Calculated properties

Calculations on calcium orthovanadate (R-3m, no. 166) with DFT-LDA (remark: doubtful: it includes the strain energy of another functional's geometry) yield an energy of formation of -3.15 eV per atom. When Ca3V2O8 (R3c) is measured, the formation enthalpy is -3782.5 kJ/mol (298 K).

Calculations on Ga6Nb4TiHf (C2/m, no. 12) with TM (remark: doubtful: it includes the strain energy of another functional's geometry) yield an energy of formation of -0.42 eV per atom.